Calculated properties

ordered TiNb0.5Ta0.5Si2 in No. 47; TPSS (remark: doubtful: it includes the strain energy of another functional's geometry); formation energy: -0.45 eV per atom
InCuO in No. 28; rev-vdW-DF2; lattice constant a: 6.489 Å; lattice constant b: 3.773 Å; lattice constant c: 8.641 Å; density: 6.104 g/cm³; mean distance to the nearest neighbour: 1.974 Å
Hf5TiN6 in No. 123, +1% uniaxial strain along [100]; AM05; density of states within about 0.4 eV of the Fermi level: 0.329 states/eV per atom; energy relative to the unstrained cell: 1.294 meV/atom; uniaxial stress, positive in tension: 3.682 GPa
Hf2GeSiO8 in Cmm2; PBEsol; electron effective mass: 0.63 electron masses
CoMnNi in No. 156; PBEsol (remark: doubtful); volume: 10.1 Å³ per atom
Ca3Pt3CdPb in No. 166; r2SCAN (remark: doubtful: it relaxed to a cell whose proportions differ from the given one's by over 8%); theoretical band gap: 0.00 eV
Ga2Al2N3P in Pm; PBEsol; transverse speed of sound in a polycrystal: 4.403 km/s; elastic Debye temperature: 623.1 K
ordered Cd0.75Zn0.25Se in No. 156, +4.5% uniaxial strain along [11-20]; PET-MAD-S 1.6 (machine-learned potential); volume: 27.6 Å³ per atom
Mn2NiCuSb2 in No. 160; PBE; volume: 18.1 Å³ per atom
LuSi2NbO8 in No. 119; SevenNet-l3i5+D3(BJ) (machine-learned potential); formation energy: -2.96 eV per atom
Mo3C2P in No. 155; PET-OMat-S (machine-learned potential); lowest optical phonon at the zone centre (negative if imaginary): 157.5 cm⁻¹
ordered Zr0.5Ti0.5O2 in No. 65, -2.4% biaxial strain in the (100) plane, other dimensions held; PBEsol; energy relative to the unstrained cell: 25.67 meV/atom; mean in-plane stress, positive in tension: -15.70 GPa
ordered InSe0.625S0.375 in No. 8; LDA; hole mass (harmonic mean over directions): 0.144 m_e
CoPtAl2 in No. 225; optB88-vdW; magnetic moment: 0.26 μB per atom
Ru5Cu3 in No. 229, at 8 GPa; PBEsol; volume: 12.5 Å³ per atom
ordered Sn0.2Ge0.2Si0.6 in No. 160; MACE-MPA-0 (machine-learned potential); volume: 23.8 Å³ per atom
In6N5P in No. 156; PET-OMat-S (machine-learned potential); elastic constant C44: 37.01 GPa; Poisson's ratio (Hill average): 0.319; Vickers hardness (empirical estimate): 6.375 GPa; longitudinal speed of sound in a polycrystal: 5.049 km/s; transverse speed of sound in a polycrystal: 2.604 km/s; elastic Debye temperature: 334.0 K
YLuO3 in No. 155; PBEsol (remark: doubtful: it includes the strain energy of another functional's geometry); formation energy: -3.58 eV per atom
PtNiGe in No. 119, -1.5% biaxial strain in the (001) plane; PBE; volume: 15.4 Å³ per atom
YScInN3 in No. 12; PBEsol; volume: 12.7 Å³ per atom
distrontium iridium tetroxide (Sr2IrO4) in No. 139; PBE; density of states within about 0.2 eV of the Fermi level: 0.546 states/eV per atom
AuCu5Cl6 in No. 146; PBE (remark: doubtful: the gap is so narrow that the bands may be inverted); hole mass (harmonic mean over directions): 0.682 m_e
Hf3ZrO8 in Amm2; PBE; density: 9.239 g/cm³; mean distance to the nearest neighbour: 2.066 Å; lattice constant a: 3.598 Å; lattice constant b: 7.193 Å; lattice constant c: 10.48 Å; mean distance from the Zr site to its 4 nearest neighbours: 2.077 Å
Li2AuSn in No. 216; PBEsol; formation energy: -0.56 eV per atom